With HSE, we obtain for Sn3Al2PbAg2S8 (P21, No. 4) a calculated E_gap of 2.41 eV.

Calculations on Sc23AuSe24S24 (P1, No. 1) with HSE yield a calculated E_gap of 1.14 eV.

With r²SCAN, we obtain for TaHf3C3N (Pm-3m, No. 221) a magnetic moment of 0.00 μB per atom.

Calculations on a (01-15)-oriented surface of ReW3Zr2 (R-3m, No. 166) with DFT-LDA yield a work function Φ of 4.33 eV.

With r2SCAN+rVV10, we obtain for MnN2O6 (Pa-3, No. 205) a bulk elastic modulus of 36 GPa.

With r²SCAN, we obtain for Ni2Co (Immm, No. 71) a largest atom-resolved magnetic moment of 2.03 Bohr magnetons, a spontaneous magnetization of 1.21 T, an unsigned degree of spin polarisation at EF of 64 % and an energy gain of the FM state over the most stable alternative spin configuration of 91 meV per magnetic atom.

As measured, V2O5 (Pmmn) has a band gap of 2.23 eV. With HSE, we obtain for alpha-V2O5 (Pmmn) a calculated E_gap of 3.33 eV.

With r²SCAN, we obtain for a (001)-oriented surface of Pt4MgP (P4/mmm, No. 123) (slab: large) an E_ads of CO (r2SCAN) of -0.06 eV.

Calculations on Sr2Cu(AsO4)2 (C2/m) with GGA-PBEsol yield a bulk elastic modulus of 60 GPa.

Calculations on BiAl2Ti4 (Fmmm, No. 69) with r²SCAN yield a magnetic moment of 0.55 μB per atom.

With r²SCAN, we obtain for V4Ba7O17 (R-3m, No. 166) a magnetic moment of 0.00 μB per atom.

Calculations on NbZrN2 (P4/nmm, No. 129) with r²SCAN yield a ΔHf of -1.52 eV per atom.